First-principles data

With SCAN, we obtain for BiVO3 (Pm-3m) (remark: not the ground state) a density of states within about 0.2 eV of the Fermi level of 0.721 states/eV per atom, a spin polarisation near the Fermi level of 77.83 % and a largest spin moment on one atom of 1.579 μB.
With r²SCAN, we obtain for Zr2CdN (Cmcm) (on the lattice of Zr2ZnN) a density of states within about 0.2 eV of the Fermi level of 0.427 states/eV per atom, a shear modulus (Hill average) of 104.8 GPa, a Young's modulus (Hill average) of 267.9 GPa, a Poisson's ratio (Hill average) of 0.278, a longitudinal speed of sound in a polycrystal of 6.440 km/s and a transverse speed of sound in a polycrystal of 3.572 km/s.
Calculations on Nb4B2PtSe (P-6m2) with MS-PBEl yield a density of states within about 0.2 eV of the Fermi level of 0.455 states/eV per atom.
With rVV10, we obtain for Bi2Te3-type indium(III) telluride (at 1 gigapascals) a density of states within about 0.2 eV of the Fermi level of 0.304 states/eV per atom.
With r²SCAN, we obtain for Ti6In2N (P-3m1) (at 4.5 GPa) a density of states within about 0.2 eV of the Fermi level of 1.042 states/eV per atom.
With PBEsol, we obtain for CoNi2Ga3 (P4/mmm) a density of states within about 0.2 eV of the Fermi level of 0.554 states/eV per atom, a shear modulus (Hill average) of 52.66 GPa, a Young's modulus (Hill average) of 144.2 GPa, an elastic constant C11 of 219.1 GPa, an elastic constant C12 of 163.8 GPa and an elastic constant C13 of 173.8 GPa.
Calculations on ordered HfIrCoIn0.5Ga0.5 (P-4m2) with optB88-vdW yield a density of states within about 0.2 eV of the Fermi level of 0.607 states/eV per atom.
With optB88-vdW, we obtain for CuTiF6 (copper(II) hexafluorotitanate) (Immm) (in the unit cell of CuZrF6) a density of states within about 0.2 eV of the Fermi level of 0.839 states/eV per atom and a largest spin moment on one atom of 0.000 μB.